First-principles data

formula; method; remark; result
rhombohedral LiNbO3(11-20) with a TaN(10-10) (P-6m2) overlayer; r²SCAN+rVV10; this method failed a lab check: work of separation; work of separation 1.88 J/m²
trigonal Ta2C(0001)/tetragonal Ba2CaWO6(101) interface; r²SCAN+rVV10 with HSE06 band edges; this method failed a lab check: a barrier's change between two metals on one substrate; "electron barrier 0.21 eV; hole barrier 4.03 eV"
film of ZrRuSi on diamond(111); r²SCAN; -; interface energy 2.39 J/m²
orthorhombic SiS2(100) with a H-phase Ti2AlN(0001) overlayer; r²SCAN+rVV10; -; "shortest distance across 2.28 Å; interface dipole -0.20 eV"
F-43m InSb(110) on Pnma Sb2Se3(100); r²SCAN+rVV10; -; "work of separation 0.24 J/m²; shortest distance across 2.65 Å; interface dipole -0.09 eV"
a-Y0.9Al0.1O1.5/4H-SiC insulator-semiconductor interface; r²SCAN; a learned potential made the glass; "insulator density 4.790 g/cm³; insulator's optical permittivity 3.676"
a-ZrO2 covered by crystalline Os3Pd; r²SCAN; a learned potential made the glass; "work function of the parted electrode 5.291 eV; unrelaxed work of separation 1.677 J/m²"
body-centered cubic Nb(110)/orthorhombic PdSe2(001) interface; r²SCAN+rVV10 with HSE06 band edges; this method failed a lab check: a barrier's change between two metals on one substrate; hole barrier 0.24 eV
BaSnO3/Sr0.5Pb0.5TiO3 heterojunction (substrate: NdScO3(001)); a dielectric-dependent hybrid + SOC; -; "hole barrier from the first layer into the second -1.531 eV; computed first layer's gap 3.632 eV; computed second layer's gap 2.633 eV"
cubic MgAu(111)/hexagonal CaAgP(10-10) interface; r²SCAN+rVV10 with HSE06 band edges; this method failed a lab check: a barrier's change between two metals on one substrate; "electron barrier 0.17 eV; hole barrier -0.03 eV"
Pna21 ZnCl2(010) on Fm-3m PbS(110); r²SCAN+rVV10; -; "work of separation 0.64 J/m²; shortest distance across 2.27 Å; interface dipole 1.96 eV"
SiO2(110) (I-42d) with a hexagonal ZnO(10-10) overlayer; r²SCAN+rVV10; -; shortest distance across 1.64 Å
orthorhombic BaAg2(011)/orthorhombic Ca2SnO4(010) interface; r²SCAN+rVV10 with HSE06 band edges; this method failed a lab check: a barrier's change between two metals on one substrate; "electron barrier 1.01 eV; hole barrier 3.47 eV"
Pm-3m RuAl(111) on P312 SrGeTeO6(11-22); r²SCAN+rVV10; this method failed a lab check: work of separation; work of separation 2.44 J/m²
AlPSb (Sb content 87.5%)/ZnMgTe (Zn content 87.5%) heterojunction (substrate: InAs(110)); HSE06 + SOC; this method failed a lab check: barrier for electrons; electron barrier from the first layer into the second 0.152 eV
film of Ta5B6 on Si(111); r²SCAN; -; interface energy 1.74 J/m²